Calculated properties

When the reaction Zr(NEtMe)4 → Zr(NEtMe)3* + NEtMe* (dissociative adsorption) on Si(100)-p(2×2), bare, with buckled dimers (simulation box cross-sectional area: 1.18 nm2) is calculated with r²SCAN+rVV10 (remark: its k-points omit Γ, so the gap may be too wide), the calculated thin-slab band gap including surface states before the reaction is 0.45 eV and the calculated final-state thin-slab band gap (products adsorbed, surface states included) is 0.56 eV.